Computed values

compound  space group  theory  result
C₄H₃N₅O₃  P2₁/c  r²SCAN+rVV10 shifted to the HSE06 gap  calculated absorption onset relative to the band gap 0.13 eV; photon energy hν at the 10 per micron onset of direct absorption 2.58 eV; linear absorption coefficient (direct transitions, 589 nm) 0.00 per μm; maximum theoretical PV efficiency for a 0.5-micrometer-thick absorber (direct absorption only) 11.0 %
TiNb₃P₆O₂₄  P1  r²SCAN+U shifted to the HSE06 gap  calculated absorption onset relative to the band gap 0.01 eV; photon energy hν at the 10 per micron onset of direct absorption 4.40 eV; linear absorption coefficient (direct transitions, 589 nm) 0.00 per μm; maximum theoretical PV efficiency for a 0.5-micrometer-thick absorber (direct absorption only) 18.2 %
ZnBa₃Si₃  Imm2  DFT-r2SCAN  wavelength of the dip in reflectivity 620 nm; reflectance at the dip minimum 37 %
Li2CaCeS4  P2/m  r²SCAN shifted to the HSE06 gap  calculated absorption onset relative to the band gap 0.37 eV; photon energy hν at the 10 per micron onset of direct absorption 2.91 eV; linear absorption coefficient (direct transitions, 589 nm) 0.00 per μm; maximum theoretical PV efficiency for a 0.5-micrometer-thick absorber (direct absorption only) 11.6 %
HgPb₂O₂F₂  C2/m  r²SCAN shifted to the HSE06 gap  RI (long-wavelength limit) 2.06; clamped-ion dielectric permittivity ε(∞) 4.22; index of refraction at 589 nm 2.12; long-wavelength Δn 0.149; birefringence value (Δn) at λ = 589 nm 0.168; νd 21
HfZn2  P-62m  DFT-r2SCAN  N(EF) including spin-orbit coupling 0.17 per eV per atom; SOC-corrected cohesive energy 3.28 eV/atom
BiSn₄Co  C2/c  DFT-r2SCAN  Co 3d orbital occupancy per atom 8.0; centroid of the occupied Co 3d PDOS (EF = 0) -1.68 eV; Sn 5s orbital occupancy per atom 1.6; centroid of the occupied Sn 5s PDOS (EF = 0) -6.73 eV; Sn 5p orbital occupancy per atom 2.4; centroid of the occupied Sn 5p PDOS (EF = 0) -3.27 eV
Li4TiTcO6  C2  DFT-r2SCAN  n-type DOS effective mass 7.5 m_0; effective density of states for electrons at T = 300 K 5.2e+20 cm⁻³; splitting between the lowest CB and the next like-spin CB 0.03 eV; hole effective mass mh* 14 m_0; DOS effective mass m*_DOS (holes) 23 m_0; valence-band effective DOS at 300 K 2.7e+21 cm⁻³